Simulation summary

gas-phase dissociation PdF(hfac) → Pd(hfac) + F, hfac: hexafluoroacetylacetonato by PBE0-D3(BJ)//ωB97X-D3(BJ) (remark: not checked against measurements) → bond dissociation energy D_0 3.13 eV
mono-pyridine adduct TiCl4(py) dissociating in the gas phase to TiCl4 and free pyridine, py: pyridine by r2SCAN-D4//ωB97X-D3(BJ) (remark: not checked against measurements) → bond dissociation energy D_0 0.64 eV
gas-phase dissociation MnCp(CO)2(NH3) → MnCp(CO)(NH3) + CO by PBE0-D3(BJ)//ωB97X-D3(BJ) (remark: not checked against measurements; the double hybrid and the other functionals disagree; a ground state's spin is unsure) → bond dissociation energy D_0 1.57 eV
the gas-phase dissociation NbBr5 → NbBr4 + Br by CCSD(T)//ωB97X-D3(BJ) (remark: not checked against measurements) → bond dissociation energy D_0 2.14 eV
the gas-phase dissociation Sb(SiMe3)Cl2 → Sb(SiMe3)Cl + Cl by CCSD(T)//ωB97X-D3(BJ) (remark: not checked against measurements) → bond dissociation energy D_0 3.32 eV
gas-phase dissociation Sn(OEt)4 → Sn(OEt)3 + OEt by B2GP-PLYP-D3(BJ)//ωB97X-D3(BJ) (remark: not checked against measurements; a structure keeps a stray imaginary mode) → bond dissociation energy D_0 3.23 eV
the gas-phase dissociation Ti(GeH3)(NMe2)3 → Ti(GeH3)(NMe2)2 + NMe2 by PBE0-D3(BJ)//ωB97X-D3(BJ) (remark: not checked against measurements) → bond dissociation energy D_0 3.45 eV
gas-phase dissociation BMe2(CH2SiMe3) → BMe(CH2SiMe3) + CH3 by ωB97M-V//ωB97X-D3(BJ) (remark: not checked against measurements) → bond dissociation energy D_0 4.48 eV
gas-phase dissociation MnCp(CO)(SMe2) → MnCp(CO) + Me2S by PBE0-D3(BJ)//ωB97X-D3(BJ) (remark: not checked against measurements) → bond dissociation energy D_0 0.64 eV
loss of the hmds ligand from gas-phase SiCl$_3$(hmds) to give SiCl$_3$, hmds: bis(trimethylsilyl)amido by B2GP-PLYP-D3(BJ)//ωB97X-D3(BJ) (remark: not checked against measurements) → bond dissociation energy D_0 4.91 eV
gas-phase dissociation Zr(OMe)4(NHMe2) → Zr(OMe)4 + HNMe2 by PBE0-D3(BJ)//ωB97X-D3(BJ) (remark: not checked against measurements) → bond dissociation energy D_0 0.65 eV
gas-phase dissociation AsH(NEt2)2 → As(NEt2)2 + H by r2SCAN-D4//ωB97X-D3(BJ) (remark: not checked against measurements) → bond dissociation energy D_0 2.70 eV
the gas-phase dissociation LaCl2(OSiMe3) → LaCl(OSiMe3) + Cl by B2GP-PLYP-D3(BJ)//ωB97X-D3(BJ) (remark: not checked against measurements) → bond dissociation energy D_0 5.22 eV
gas-phase dissociation V(NtBu)F3 → V(NtBu)F2 + F by ωB97M-V//ωB97X-D3(BJ) (remark: not checked against measurements; the double hybrid and the other functionals disagree) → bond dissociation energy D_0 4.89 eV
gas-phase dissociation Sn(allyl)Me3 → SnMe3 + allyl by CCSD(T)//ωB97X-D3(BJ) (remark: not checked against measurements) → bond dissociation energy D_0 2.42 eV
the gas-phase dissociation Hf(OMe)4(SMe2) → Hf(OMe)4 + Me2S by PBE0-D3(BJ)//ωB97X-D3(BJ) (remark: not checked against measurements) → bond dissociation energy D_0 0.40 eV
gas-phase dissociation Nb(SiMe3)F4 → Nb(SiMe3)F3 + F by PBE0-D3(BJ)//ωB97X-D3(BJ) (remark: not checked against measurements) → bond dissociation energy D_0 5.24 eV
gas-phase dissociation PMe2(OtBu) → PMe(OtBu) + CH3 by CCSD(T)//ωB97X-D3(BJ) (remark: not checked against measurements) → bond dissociation energy D_0 3.03 eV
gas-phase dissociation SiCl3(iPr-amd) → SiCl2(iPr-amd) + Cl, iPr-amd: N,N'-diisopropylacetamidinato by B2GP-PLYP-D3(BJ)//ωB97X-D3(BJ) (remark: not checked against measurements) → bond dissociation energy D_0 4.48 eV
gas-phase dissociation SnMe3(O2CH) → SnMe3 + O2CH by CCSD(T)//ωB97X-D3(BJ) (remark: not checked against measurements) → bond dissociation energy D_0 4.45 eV
the gas-phase dissociation CuCl(C2Me2) → Cu(C2Me2) + Cl, C2Me2: 2-butyne by CCSD(T)//ωB97X-D3(BJ) (remark: not checked against measurements) → bond dissociation energy D_0 5.16 eV
gas-phase dissociation Ni(CO)2(NCMe) → Ni(CO)2 + MeCN, NCMe: acetonitrile by CCSD(T)//ωB97X-D3(BJ) (remark: not checked against measurements; some of this molecule's thresholds have a large triples correction) → bond dissociation energy D_0 1.11 eV
F atom loss from gaseous WF4(NH2) to form WF3(NH2) by CCSD(T)//ωB97X-D3(BJ) (remark: not checked against measurements) → bond dissociation energy D_0 5.18 eV
Cl atom loss from gaseous Ga(SiCl3)Cl2 to form Ga(SiCl3)Cl by CCSD(T)//ωB97X-D3(BJ) (remark: not checked against measurements) → bond dissociation energy D_0 4.23 eV